First-principles data

Calculations on Cs$_2$BaGe$_2$Te$_4$ (space group C2/m, No. 12) with r2SCAN meta-GGA yield a volume per atom of 40.5 A^3/atom.

Calculations on IrCo$_3$Ru (space group R3m, No. 160) with mBEEF yield a net magnetic moment μ of 1.31 μ_B/atom.

With r²SCAN+D4, we obtain for SbCl$_5$ (antimony pentachloride) (space group P2$_1$/c, No. 14) (at 3 GPa) a harmonic mean of the directional hole effective masses of 2.030 m₀.

With OFR2, we obtain for PtAg6 (space group R-3m) (at 10 GPa) a DOS near E$_F$ (about ±0.2 eV) of 0.262 states/eV per atom.

Calculations on N-niobium(V) oxide (space group C2/m, No. 12) (-3.6% biaxial strain in the (001) plane) with HSE06 hybrid DFT yield a theoretical energy gap of 3.47 eV. Experiment gives unstrained Nb2O5 (phase not stated) a band gap of 3.4 eV (approximate).

Calculations on LuZnF$_5$ (space group C2/c, No. 15) with PET-OMat-S (machine-learned potential) (remark: without LO-TO splitting) yield an ω$_{max}$(Γ) of 543 cm^-1.

Calculations on FeCo$_2$Pt$_5$Ni$_2$ (space group P2/m, No. 10) with DFT-LDA yield a DOS near E$_F$ (about ±0.2 eV) of 1.143 states/eV per atom, an electron spin polarization in an energy window around E$_F$ of -52.33 % and a largest atomic spin magnetic moment of 2.871 μ_B.

Calculations on KSrP (space group P4/nmm, No. 129) with DFT-LDA yield a harmonic mean of the directional hole effective masses of 0.848 m₀.